Simulation summary

Task: estimate the DFT-PBEsol result for Rb2CaMgBi2 intermetallic (No. 115) (remark: without LO-TO splitting).
Answer: ω_max(Γ) 205 cm-1

Q: What does PET-OMat-S (machine-learned potential) give for Au3Sn2In intermetallic (No. 187) (remark: without LO-TO splitting)?
A: The ω_max(Γ) is 138 cm-1.